Computed values

- hexagonal LaRu3Si2 in P6/mmm, hexagonal, uniaxially strained by -1.5% along [0001]: PBE lowest optical phonon at the zone centre (negative if imaginary) 51.43 cm⁻¹
- In2AsP in P-4m2, +2.4% biaxial strain in the (001) plane: PET-OMAD-S (machine-learned potential) lowest optical phonon at the zone centre (negative if imaginary) 60.05 cm⁻¹
- tetragonal Fe5Pd2PtNi2 in P4mm, tetragonal: PET-OMat-S (machine-learned potential) lowest optical phonon at the zone centre (negative if imaginary) 58.43 cm⁻¹
- orthorhombic BaSrSn2S6 in Imm2, orthorhombic: PBEsol lowest optical phonon at the zone centre (negative if imaginary) -86.13 cm⁻¹
- tetragonal Ba2BiNbO6 in P4/mmm, tetragonal: CHGNet 0.3.0 (machine-learned potential) lowest optical phonon at the zone centre (negative if imaginary) -311.8 cm⁻¹
- AlIn2GaS6 in R3: MACE-MPA-0 (machine-learned potential) lowest optical phonon at the zone centre (negative if imaginary) 56.24 cm⁻¹
- HfPtSn in F-43m, on the lattice of TiPtSn: r2SCAN lowest optical phonon at the zone centre (negative if imaginary) 177.1 cm⁻¹, mean electronic relative permittivity 13.96, long-wavelength refractive index (mean over directions) 3.737, birefringence (extraordinary less ordinary index) 0.000
- trigonal TiMoN2 in P-3m1, trigonal, pressure: 5 GPa: PBEsol lowest optical phonon at the zone centre (negative if imaginary) 239.8 cm⁻¹
- trigonal ordered Sn0.375Si0.125Ge0.5 in P3m1, trigonal, biaxially strained by -1.5% in the (11-20) plane: r2SCAN lowest optical phonon at the zone centre (negative if imaginary) 30.82 cm⁻¹
- V6PtPd in Pm-3: MACE-MPA-0 (machine-learned potential) lowest optical phonon at the zone centre (negative if imaginary) 84.42 cm⁻¹
- HfSiC2 in P63mc, on the lattice of TiSiC2: PBEsol lowest optical phonon at the zone centre (negative if imaginary) -48.91 cm⁻¹
- ZrHfO4 in P-4m2, -1% biaxial strain in the (001) plane: PBE lowest optical phonon at the zone centre (negative if imaginary) 85.11 cm⁻¹